Simulation summary

Q: What does HSE06 give for a neutral Sr vacancy defect in Li$_2$SrSe$_2$ in No. 164 (30-atom supercell) (remark: doubtful)?
A: The net spin magnetic moment per cell is 0.500 Bohr magnetons and the largest atomic spin magnetic moment is 0.057 Bohr magnetons.

Q: What does PBEsol give for a Ge-on-Bi substitution (9-fold site) in Sr$_2$Bi$_3$ in No. 12 (site fraction 1/15)?
A: The density of electronic states g(E) within roughly 0.4 eV on either side of the Fermi level is 0.405 states/eV per atom.

Task: estimate the r²SCAN result for a neutral W vacancy (site 3 of 6) in TaNbW14 in Cmmm (32-atom cell).
Answer: average displacement of first-nearest-neighbor atoms away from the defect site -0.038 angstrom and largest displacement of a host atom 0.058 angstrom

Q: What does r²SCAN give for a neutral Ba vacancy defect (next to 8 Au and 4 Si) in Ba$_2$Au$_3$Si in No. 25 (24-atom supercell, referenced to the pure elements)?
A: The E$_f$ is 3.41 eV.

Task: estimate the HSE06 result for a neutral Al vacancy defect in BaSrAl$_4$ in No. 216 (24-atom supercell).
Answer: density of electronic states g(E) within roughly 0.4 eV on either side of the Fermi level 0.436 states/eV per atom

Q: What does rev-vdW-DF2 give for V$_2$Se in No. 129?
A: The theoretical band gap E$_g$ is 0.00 eV.

Q: What does PBEsol give for Sr$_2$ZnGeN in No. 11?
A: The bulk elastic modulus is 51 GPa.

Q: What does BEEF-vdW give for a Cu-on-Au substitution in Sr$_2$Au in No. 140 (site fraction 1/8)?
A: The density of electronic states g(E) within roughly 0.4 eV on either side of the Fermi level is 0.797 states/eV per atom.

Task: estimate the optB88-vdW result for the (100) facet of SrFeB in No. 129 (9.2 Å thick).
Answer: density of electronic states g(E) within roughly 0.2 eV on either side of the Fermi level 0.814 states/eV per atom, spin polarization P close to the Fermi level -29.76 % and largest atomic spin magnetic moment 0.784 Bohr magnetons

Q: What does optB88-vdW give for Hf$_2$Rh in No. 227?
A: The density of electronic states g(E) within roughly 0.4 eV on either side of the Fermi level is 0.927 states/eV per atom.

Q: What does mBEEF give for the (110) facet of MgPtIn in No. 216 (8.9 Å thick)?
A: The density of electronic states g(E) within roughly 0.2 eV on either side of the Fermi level is 0.420 states/eV per atom.

Task: estimate the HSE06 result for the (001) facet of Nb$_6$Mo$_5$Ge in No. 71 (20.3 Å thick).
Answer: theoretical band gap E$_g$ 0.00 eV

Q: What does HSE06 give for a Sb-on-Ta substitution in a sheet of TaW$_2$S$_4$Se$_2$ (site fraction 1/5)?
A: The density of electronic states g(E) within roughly 0.4 eV on either side of the Fermi level is 0.153 states/eV per atom.

Task: estimate the PBEsol result for the (010) surface of In3AsS3 in Cm (6.1 Å film).
Answer: electron affinity 4.50 eV

Task: estimate the HISS result for the (110) surface of TaMn4Al3 in P4/mmm (8.5 Å film) (remark: doubtful: it includes the strain energy of another functional's geometry).
Answer: surface energy σ 1.57 J/m^2

Q: What does r2SCAN+rVV10 give for a neutral S vacancy defect (site 2 of 4) in W$_2$S$_2$SeTe in No. 156 (36-atom supercell)?
A: The average displacement of first-nearest-neighbor atoms away from the defect site is -0.006 angstrom and the largest displacement of a host atom is 0.079 angstrom.

Task: estimate the MS-PBEl result for a Pb-on-Ir substitution in IrSn in No. 164 (site fraction 1/18).
Answer: density of electronic states g(E) within roughly 0.4 eV on either side of the Fermi level 0.434 states/eV per atom

Q: What does LDA give for the (110) surface of PdCuZnAl in P4mm (6.4 Å film) (remark: doubtful)?
A: The density of electronic states g(E) within roughly 0.2 eV on either side of the Fermi level is 0.383 states/eV per atom.

Q: What does PBEsol give for a neutral S vacancy in UAsS in P4/nmm (24-atom cell, from the pure elements)?
A: The E$_f$ is 4.76 eV.

Task: estimate the PBEsol result for a (10-11) film of MgZr2 (about 14 Å thick).
Answer: E$_{vac}$ − E$_F$ 3.86 eV

Task: estimate the mBEEF result for a (001) thin film of YIr$_4$Ga$_6$ (thickness: approx. 9 Å, indexing: ordered cell, substitution: Al for outermost Ga).
Answer: E$_{vac}$ − E$_F$ 4.66 eV

Q: What does r²SCAN give for Sb substituting for Sn (site 5 of 5) in Sn5Ge4Si in Cm (10% Sb)?
A: The density of electronic states g(E) within roughly 0.4 eV on either side of the Fermi level is 0.238 states/eV per atom.

Task: estimate the HSE06 result for V$_2$In in No. 139 (remark: doubtful: it includes the strain energy of another functional's geometry).
Answer: E$_f$ -0.04 eV per atom

Task: estimate the r²SCAN result for the (010) surface of PtSbSe in Pmn21 (20.7 Å film).
Answer: density of electronic states g(E) within roughly 0.2 eV on either side of the Fermi level 0.469 states/eV per atom

Q: What does r²SCAN give for a P-on-Se substitution in a sheet of HfPtS$_3$Se (16.7% P-doped)?
A: The theoretical largest gap near E$_F$ is 0.958 eV and the theoretical energy gap between occupied and unoccupied states is 0.958 eV.

Task: estimate the r2SCAN+D4 result for Sr$_5$N$_2$Se$_2$ in No. 12.
Answer: hole eff. mass (directional harmonic avg.) 1.614 m_0

Task: estimate the vdW-DF-cx result for IrRhCo2 in I-4m2.
Answer: density of electronic states g(E) within roughly 0.2 eV on either side of the Fermi level 1.485 states/eV per atom, average v$_F$ 3.048 10⁵ m/s, spin polarization P close to the Fermi level -8.36 % and largest atomic spin magnetic moment 1.224 Bohr magnetons

Q: What does PET-OMAD-S (machine-learned potential) give for Mg3Sc3CuGe2 in P-62m?
A: The min. optical phonon freq. at Γ (imag. as negative) is 134.6 1/cm.

Task: estimate the HSE06 result for the (001) facet of Ti$_2$VGe$_6$ in No. 21 (6.7 Å thick).
Answer: density of electronic states g(E) within roughly 0.2 eV on either side of the Fermi level 0.656 states/eV per atom

Q: What does PET-OMat-S (machine-learned potential) give for a neutral Ti vacancy defect (8-fold site) in Ti$_2$Pd$_2$Ni$_2$InAl in No. 115 (32-atom supercell, referenced to the pure elements)?
A: The E$_f$ is 1.93 eV.

Task: estimate the HSE06+D3 result for a two-dimensional crystal of Hf$_4$ZrS$_5$Se$_5$ in No. 8 (2 monolayers).
Answer: cleavage energy E$_{cl}$ 0.25 J/m^2

Task: estimate the WC result for Fe in No. 225.
Answer: density of electronic states g(E) within roughly 0.4 eV on either side of the Fermi level 1.625 states/eV per atom